Ca2Cu3Ge2 (C2/m) | DFT (r2SCAN) | DOS at the Fermi level: 0.29 per eV per atom
SrAgGa3 (Cmcm) | DFT (r2SCAN) | n(Ag 4d) per atom summed over filled states: 9.7 | DOS-weighted average of E − EF over occupied Ag 4d states: -5.42 eV | n(Ga 4s) per atom summed over filled states: 1.2 | DOS-weighted average of E − EF over occupied Ga 4s states: -6.25 eV | n(Ga 4p) per atom summed over filled states: 2.4 | DOS-weighted average of E − EF over occupied Ga 4p states: -3.08 eV
beta-TiCl3 (P63/mcm) | r²SCAN+U+rVV10 | maximum local spin magnetic moment μ_spin within a sphere: 0.73 Bohr magnetons | average spin splitting in the highest 1 eV of occupied states: 0.006 eV | avg. spin splitting (CBM to CBM + 1 eV): 0.006 eV | energy of the lowest competing magnetic order relative to the lowest altermagnetic order: -0.1 meV per magnetic atom
ZnC (P-3m1) | r²SCAN+rVV10 | reflectivity at 450 nm: 40 % | reflectivity at 550 nm: 22 % | reflectivity at 633 nm: 49 % | reflectivity at 650 nm: 50 %
La2AgGa7 (P4mm) | DFT (r2SCAN) | n(La 5d) per atom summed over filled states: 2.1 | DOS-weighted average of E − EF over occupied La 5d states: -2.66 eV | n(La 4f) per atom summed over filled states: 0.2 | DOS-weighted average of E − EF over occupied La 4f states: -1.55 eV | n(Ag 4d) per atom summed over filled states: 9.6 | DOS-weighted average of E − EF over occupied Ag 4d states: -5.76 eV
K2TlNpS4 (P2/m) | r²SCAN+rVV10 | effective mass of electrons: 4.40 mₑ
KTlReF6 (P-31c) | DFT (r2SCAN) | paramagnetic Curie–Weiss temperature: -0.71 K
ordered Mg0.125Zn0.875O (P3m1) | DFT (r2SCAN) | n(Zn 3d) per atom summed over filled states: 9.9 | occupied Zn 3d band centre relative to the VBM: -4.51 eV | n(O 2p) per atom summed over filled states: 5.4 | occupied O 2p band centre relative to the VBM: -2.93 eV